formula  symmetry  method  result
Mo2Zn3O9  P2_1/m, No. 11  DFT-r2SCAN  C46 2.1 GPa
NiW3P6O24  P1, No. 1  r2SCAN+U  C11 127 GPa; C12 20.5 GPa; C13 45.7 GPa; C22 121 GPa; C23 43.3 GPa; C33 77.6 GPa
ZnPtRh2Sc4  R-3m, No. 166  DFT-r2SCAN  C11 200 GPa; C12 97.8 GPa; C13 93.1 GPa; C33 202 GPa; C44 50.4 GPa; C14 -4.6 GPa
TbLiP4O12  C2/c, No. 15  DFT-r2SCAN  C46 4.1 GPa
Nb2Mn3Fe  C2  DFT-r2SCAN  C44 81.2 GPa; C55 95.9 GPa; C66 89.5 GPa; C15 -3.7 GPa; C25 13.1 GPa; C35 -12.7 GPa
Zn6Rh5Mn  Immm, No. 71  DFT-r2SCAN  C11 299 GPa; C12 142 GPa; C13 82.8 GPa; C22 226 GPa; C23 150 GPa; C33 297 GPa
Pb2O(CO3)  P212121  DFT-r2SCAN  C11 72.9 GPa; C12 7.9 GPa; C13 29.7 GPa; C22 18.5 GPa; C23 8.8 GPa; C33 69.5 GPa
PtNiMnTa  Pmmm, No. 47  DFT-r2SCAN  C11 280 GPa; C12 165 GPa; C13 156 GPa; C22 302 GPa; C23 160 GPa; C33 389 GPa
CuCa3ON2  P4/mmm, No. 123  DFT-r2SCAN  C11 165 GPa; C12 62.3 GPa; C13 51.4 GPa; C33 248 GPa; C44 46.4 GPa; C66 66.5 GPa
Li3BN2  P2_1/c, No. 14  DFT-r2SCAN  C46 12.2 GPa
V3Nb2Si4  P2_1/c, No. 14  DFT-r2SCAN  C11 331 GPa; C12 147 GPa; C13 115 GPa; C22 327 GPa; C23 117 GPa; C33 379 GPa
Zr2Hf5N2  C2/m, No. 12  DFT-r2SCAN  C46 -1.1 GPa